loss of one H atom from adsorbed CH3CH2CC to the Co/Si-terminated CoSi2(110) surface, leaving CH3CHCC* and H*
functional: rev-vdW-DF2
remark: this method missed its lab check
activation energy from the adsorbed reactant: 0.82 eV

reaction Mo((CH3)3CN)2(N(CH3)2)2* → Mo((CH3)3CN)(N(CH3)2)2* + (CH3)3CN* on Mo(110) precovered with 1.7 N(CH3)2 per nm², supercell area of 1.75 nm²
functional: rev-vdW-DF2
remark: this method missed its lab check on clean surfaces' barriers
activation energy from the adsorbed reactant: 0.18 eV
transition-state energy referenced to the vapour-phase reactant: -3.90 eV
change in transition-state energy from the clean surface, with both energies relative to the gas: 0.32 eV

transfer of the CF3C(O)CC(CF3)O ligand from adsorbed Rh(CF3C(O)CC(CF3)O) to the Rh(111) surface, giving Rh* and CF3C(O)CC(CF3)O*
functional: rev-vdW-DF2
remark: this method missed its lab check
activation energy from the adsorbed reactant: 0.51 eV

transformation of surface-bound Ti(NH2)Br2 into surface-bound Ti(HBr)(NH)Br on the nitrogen/titanium-terminated (100) face of TiN
functional: optB88-vdW//rev-vdW-DF2
remark: the same calculation in rev-vdW-DF2 missed its lab check; probably too high; only an estimate, as no saddle converged
activation energy from the adsorbed reactant: 2.90 eV

bond scission of adsorbed SiHI3 that gives SiHI2* and I* on copper (111)
functional: RPBE//rev-vdW-DF2
remark: it probably has a faster way to split; a reactant or product has no intact minimum; the reactant is unbound in this method, so this means little
activation energy from the adsorbed reactant: 0.09 eV

the reaction SiI2CH2CHCH2* → SiICH2CHCH2* + I* on Si-terminated IrSi(011) (axes b < a < c)
functional: RPBE//rev-vdW-DF2
remark: the saddle has no imaginary mode on a rigid slab
activation energy from the adsorbed reactant: 0.14 eV

the reaction Mo(NH)Cl* → Mo(NH)* + Cl* on Mo/N-terminated β-Mo2N(001)
functional: optB88-vdW//rev-vdW-DF2
remark: the same calculation in rev-vdW-DF2 missed its lab check
activation energy from the adsorbed reactant: 0.98 eV

reaction AlCpI2* → AlI2* + (Cp)* on Al/Ni-terminated NiAl(110)
functional: optB88-vdW//rev-vdW-DF2
remark: the same calculation in rev-vdW-DF2 missed its lab check
activation energy from the adsorbed reactant: 0.42 eV
transition-state energy referenced to the vapour-phase reactant: -1.57 eV

CHCN* → CH* + CN* on Si-terminated NiSi2(111)
functional: rev-vdW-DF2
remark: this method missed its lab check
activation energy from the adsorbed reactant: 1.81 eV

the reaction Si2H6* → 2 SiH3* on Ru/Si-terminated CsCl-type RuSi(110)
functional: optB88-vdW//rev-vdW-DF2
remark: the same calculation in rev-vdW-DF2 missed its lab check; an adsorbate has partly split; it probably has a faster way to split
activation energy from the adsorbed reactant: 0.85 eV

I atom transfer from adsorbed SiBrI3 to the Si-terminated NbSi2(10-12) surface, leaving SiBrI2*
functional: optB88-vdW//rev-vdW-DF2
remark: the same calculation in rev-vdW-DF2 missed its lab check; it probably has a faster way to split
activation energy from the adsorbed reactant: 0.01 eV
transition-state energy referenced to the vapour-phase reactant: -0.92 eV

the reaction Al(Me-amd)(CH3)* → Al(Me-amd)* + CH3* on Ru(10-15), Me-amd: N,N'-dimethylacetamidinate
functional: r2SCAN+rVV10//rev-vdW-DF2
remark: the same calculation in rev-vdW-DF2 missed its lab check
activation energy from the adsorbed reactant: 0.00 eV